formula; case; theory; remark; reaction energy for initial slab + free projectile → relaxed slab + outgoing species at rest [eV]
Si(100)-2×1 fully covered by Br-Si-Si-Br dimers; one impact of a neutral 25 eV Ne atom, 0° incidence (along the normal), aimed 0.1 Å from the top Si atom, passing an Br 2.1 Å above the top at 0.77 Å and an Si at the top at 0.10 Å, slab temperature 0 K; r²SCAN+rVV10 on r²SCAN geometries; "not checked against measurements; one trajectory, not a mean"; 3.02